First-principles data

| formula | symmetry | method | density of states within about 0.2 eV of the Fermi level [states/eV per atom] | mean Fermi velocity [10⁵ m/s] |
|---|---|---|---|---|
| Ir3Rh | P4/mmm | DFT-LDA | 0.979 | 5.748 |